{"compound": "zirconium rhodium germanide Zr2RhGe2", "space_group": "C2/m", "method": "r²SCAN", "B0 [GPa]": 157}
{"compound": "calcium lanthanum nitride Ca2La2N3", "space_group": "C2/m", "method": "r²SCAN", "B0 [GPa]": 74}
{"compound": "intermetallic GdFe4Al8", "space_group": "I4/mmm", "method": "r²SCAN", "B0 [GPa]": 118}
{"compound": "Ni2Se3O8", "space_group": "C2/c", "method": "r2SCAN+U", "B0 [GPa]": 49}
{"compound": "BaIn4", "space_group": "P-1", "method": "r²SCAN", "B0 [GPa]": 37}
{"compound": "BaMn2O14P4", "space_group": "P-1", "method": "r2SCAN+U", "B0 [GPa]": 61}
{"compound": "intermetallic NiIr2Zn5", "space_group": "I4/mmm", "method": "r²SCAN", "B0 [GPa]": 184}
{"compound": "Ca3Ir7B2", "space_group": "R-3m", "method": "r²SCAN", "B0 [GPa]": 196}
{"compound": "nickel gallium telluride Ni5GaTe2", "space_group": "I4/mmm", "method": "r2SCAN+rVV10", "B0 [GPa]": 48}
{"compound": "Ba3Bi4O", "space_group": "P21/c", "method": "r2SCAN+rVV10", "B0 [GPa]": 29}
{"compound": "Mo5Al22", "space_group": "Fdd2", "method": "r²SCAN", "B0 [GPa]": 133}
{"compound": "Mg8NiGa2", "space_group": "C2/m", "method": "r²SCAN", "B0 [GPa]": 51}
{"compound": "intermetallic Sc2RhIrGa4", "space_group": "Amm2", "method": "r²SCAN", "B0 [GPa]": 128}
{"compound": "C3SbTi4", "space_group": "P63/mmc", "method": "r²SCAN", "B0 [GPa]": 187}
{"compound": "gadolinium rhodium silicide GdRhSi", "space_group": "Pnma", "method": "r²SCAN", "B0 [GPa]": 121}
{"compound": "CsOH·3H2O", "space_group": "P21/c", "method": "r2SCAN+rVV10", "B0 [GPa]": 21}
{"compound": "SmCuSn", "space_group": "P63mc", "method": "r²SCAN", "B0 [GPa]": 81}
{"compound": "Mg2Pd3Au", "space_group": "Cmmm", "method": "r²SCAN", "B0 [GPa]": 128}
{"compound": "ScMgRh2", "space_group": "Fm-3m", "method": "r²SCAN", "B0 [GPa]": 141}
{"compound": "HfZr2Sb2", "space_group": "P4/mbm", "method": "r²SCAN", "B0 [GPa]": 115}
{"compound": "intermetallic NbW5Mo4", "space_group": "P4/mmm", "method": "r²SCAN", "B0 [GPa]": 286}
{"compound": "C2KO6Y", "space_group": "C2/c", "method": "r²SCAN", "B0 [GPa]": 62}
{"compound": "iron platinum antimonide FePtSb6", "space_group": "C2/m", "method": "r2SCAN+rVV10", "B0 [GPa]": 98}
{"compound": "intermetallic YMg9Au3", "space_group": "C2/m", "method": "r²SCAN", "B0 [GPa]": 62}
{"compound": "BaSr2Pd2", "space_group": "P4/mbm", "method": "r²SCAN", "B0 [GPa]": 32}
{"compound": "nickel rhodium boride Ni3Rh2B2", "space_group": "C2/m", "method": "r²SCAN", "B0 [GPa]": 252}
{"compound": "Pt3AuZn2", "space_group": "P4/mmm", "method": "r²SCAN", "B0 [GPa]": 199}
{"compound": "lutetium iron oxide LuFe2O4", "space_group": "Pm", "method": "r2SCAN+U", "B0 [GPa]": 166, "measured": "bulk modulus = 170 GPa (M2 monoclinic Pm high-pressure form, powder, 298 K, high-pressure phase, extrapolated to zero pressure, synchrotron XRD)"}
{"compound": "intermetallic ScZrPd4Ga2", "space_group": "P-6m2", "method": "r²SCAN", "B0 [GPa]": 145}
{"compound": "intermetallic La3In2Al4", "space_group": "C2/m", "method": "r²SCAN", "B0 [GPa]": 61}
{"compound": "tantalum silicide Ta5Si", "space_group": "Cmmm", "method": "r²SCAN", "B0 [GPa]": 205}
{"compound": "magnesium palladium antimonide Mg2Pd3Sb2", "space_group": "R3m", "method": "r²SCAN", "B0 [GPa]": 98}